Computed values

Crystal & Case & Method & Remark & Segregation energy referenced to the identical defect in bulk NiSi$_{2}$ (negative values favor segregation) [eV] \\
\hline
diffusion of the interstitial O along the coincidence interface of Si-terminated NiSi2(111) with Ti-terminated TiN(111) & domain-matched at 7:12 surface unit cells, 10.9° twist, TiN carrying strains of -2.8% and -2.8% & r²SCAN & this method missed its lab check; an idealized interface & -2.01 \\